Ni on the Nb site (NiNb) in WC-type NNb (1 out of 18) was studied in MACE-MPA-0 (machine-learned potential), where its substitutional energy equals 3.20 eV.
Al on the Ge site (AlGe) in Ni2In-type CoGeMn (1 out of 12) was studied in r2SCAN meta-GGA, where its substitutional energy equals -0.28 eV.
Within HSE06 hybrid DFT, Cl substituting for O (4-fold site) in orthorhombic LaTiO3 in Pnma (1 in 24) (remark: doubtful: it includes the strain energy of another functional's geometry) is found to have a substitutional energy of 5.35 eV.
Within PET-MAD-S 1.6 (machine-learned potential), Sc on the Ge site (ScGe) (7-fold site) in Ge$_{2}$Pt$_{3}$ in Cmcm (1 out of 12) is found to have a substitutional energy of -1.20 eV.
Au on the Pd site (AuPd) in merenskyite (PdTe$_{2}$) (1 out of 9) was studied in AM05 (remark: doubtful: it includes the strain energy of another functional's geometry), where its substitutional energy equals 0.85 eV.
Bi on the Pt site (BiPt) (site 2 of 2) in Pt$_{2}$Se$_{10}$Ta$_{2}$Zr in P3m1 (1 out of 6) was studied in DFT-LDA (remark: doubtful: it includes the strain energy of another functional's geometry), where its substitutional energy equals 1.17 eV.
Within r2SCAN meta-GGA, Gd on the La site (GdLa) in Ir$_{4}$La$_{2}$SbSn$_{3}$ in C222 (1 out of 6) is found to have a substitutional energy of 0.62 eV.
Nb on the Sc site (NbSc) (11-fold site) in Ga$_{2}$Sc$_{5}$Si in Fmmm (1 out of 20) was studied in DFT (PBEsol), where its substitutional energy equals 0.74 eV.
Within r2SCAN meta-GGA, Sb substituting for Pd (4-fold site) in Pd2Si in P31m (1 in 18) is found to have a substitutional energy of 3.94 eV.
Co on the Nb site (CoNb) in A15 AlNb$_{3}$ in Pm$\bar{3}$n (1 out of 24) was studied in GAM, where its substitutional energy equals 0.30 eV.
O on the P site (OP) (site 2 of 2) in Al$_{2}$NP in P3m1 (1 out of 8) was studied in r2SCAN meta-GGA, where its substitutional energy equals -3.54 eV.
Within r2SCAN meta-GGA, Si on the Sb site (SiSb) in AgLaSb in P6$_{3}$/mmc (1 out of 12) (remark: doubtful) is found to have a substitutional energy of 1.23 eV.
Bi on the Mg site (BiMg) in orthorhombic MgO$_{3}$Si perovskite (1 out of 8) was studied in PET-OMat-S (machine-learned potential), where its substitutional energy equals 7.04 eV.
As on the S site (AsS) (site 1 of 2) in HgS$_{2}$Zn in Pna2$_{1}$ (1 out of 16) was studied in MACE-MPA-0 (machine-learned potential), where its substitutional energy equals 1.35 eV.
Within DFT (PBEsol), Sb on the Sn site (SbSn) in CSn$_{2}$Y$_{4}$ in I4/mmm (1 out of 10) is found to have a substitutional energy of -0.50 eV.
S on the N site (SN) (site 2 of 3) in Hf$_{3}$N$_{7}$Zr$_{4}$ in R3 (1 out of 14) was studied in MACE-MPA-0 (machine-learned potential), where its substitutional energy equals 2.08 eV.
Pb substituting for Sn in Be2Sn2P3As in C2 (1 in 12) was studied in DFT-LDA (remark: doubtful: it includes the strain energy of another functional's geometry), where its substitutional energy equals 0.82 eV.
Zn on the Al site (ZnAl) (site 1 of 2) in AlBa$_{2}$O$_{6}$Ta in R$\bar{3}$m (1 out of 4) was studied in r2SCAN meta-GGA, where its substitutional energy equals 5.86 eV.
Fe substituting for P in Cu3PS4 in Pmn21 (1 in 4) was studied in rMS-RPBEl (remark: doubtful: it includes the strain energy of another functional's geometry), where its substitutional energy equals 0.19 eV.
Within DFT (PBEsol), Li on the Ti site (LiTi) in β-AuTi$_{3}$ in Pm$\bar{3}$n (1 out of 24) is found to have a substitutional energy of 1.44 eV.
Cd on the Zn site (CdZn) (next to 2 Au, 6 Mg and 2 Zn) in Au$_{2}$Mg$_{3}$Zn$_{4}$ in C2/m (1 out of 16) was studied in DFT-LDA (remark: doubtful: it includes the strain energy of another functional's geometry), where its substitutional energy equals -0.47 eV.
Within SevenNet-0 (machine-learned potential), P on the S site (PS) in Li$_{2}$PbS$_{2}$Se$_{2}$Sn in C2 (1 out of 8) is found to have a substitutional energy of 1.55 eV.
Within MACE-MPA-0 (machine-learned potential), Ge substituting for In (site 3 of 3) in ScIn3Al4N8 in P3m1 (1 in 9) is found to have a substitutional energy of -1.24 eV.
Within r2SCAN+D3(BJ), Sb on the Te site (SbTe) (site 1 of 3) in Al$_{4}$Ga$_{4}$Se$_{5}$Te$_{3}$ in P3m1 (1 out of 9) is found to have a substitutional energy of 1.45 eV.